Computed values

Task: estimate the HSE06+D3(BJ) result for ordered GeS0.5Se1.5 in Cm.
Answer: effective mass of electrons 0.46 m_e

Q: What does r2SCAN+D4+SOC give for Fr2NaGaF6 in Fm-3m?
A: The effective mass of electrons is 0.42 m_e.

Q: What does GGA-PBEsol give for CuAl2Se3Br in Cm?
A: The effective mass of electrons is 0.18 m_e.

Q: What does TPSS give for SrPbF6 in R-3?
A: The effective mass of electrons is 0.71 m_e.

Task: estimate the r²SCAN result for LiY2RuO6 in P21/c (remark: not the ground state; doubtful).
Answer: effective mass of electrons 1.92 m_e

Q: What does r²SCAN give for In4Al2As3P3 in P3m1?
A: The effective mass of electrons is 0.10 m_e.

Q: What does HSE give for LiAsN2 in I-42d?
A: The effective mass of electrons is 0.42 m_e.

Task: estimate the optB88-vdW result for Na4AuIBrCl in P2/m.
Answer: effective mass of electrons 0.33 m_e

Task: estimate the r2SCAN+D3(BJ) result for Ca2PbBr6 in C2/m (remark: doubtful).
Answer: effective mass of electrons 0.87 m_e

Task: estimate the N12 result for Cu2YGaSe4 in I-42m (remark: doubtful).
Answer: effective mass of electrons 0.36 m_e

Q: What does r²SCAN give for HgIn2SnI4 in C2/m?
A: The effective mass of electrons is 0.32 m_e.

Task: estimate the mBJ result for RbCs2TeH in P4/mmm.
Answer: effective mass of electrons 0.51 m_e

Task: estimate the HSE result for AgCaYF6 in P3.
Answer: effective mass of electrons 0.68 m_e

Q: What does r2SCAN+D3(BJ) give for ordered Rb0.5Li0.5I in Cmcm?
A: The effective mass of electrons is 0.34 m_e.

Task: estimate the r²SCAN result for CaMg2P2 in P-3m1.
Answer: effective mass of electrons 0.41 m_e

Task: estimate the r²SCAN result for Ag3NbSe4 in P-43m.
Answer: effective mass of electrons 1.22 m_e